First-principles data

Compound; Space group; Functional; Theoretical band gap [eV]
Pd4GaSi; Pmc21; r²SCAN; 0.00
Al5Sb3Te3; Pmm2; G0W0 with spin-orbit coupling; 1.89
MgO9Sr3Ta2; P-3m1; HSE; 4.87
Bi3MnNb12O36; P1; HSEsol; 2.74